Computed values

Q: What does HSE06 give for a Si dangling bond (backed by two Si and one Ge, a centre of the Pb family) with N in place of the Si near the interface of SiO2 on Si0.75Ge0.25(001) strained to Si (0.9 Å into the Si0.75Ge0.25 from interface 1) (remark: one site in one model; shallow levels aren't counted)?
A: The stable charge across the gap of Si0.75Ge0.25 is 0.00 e.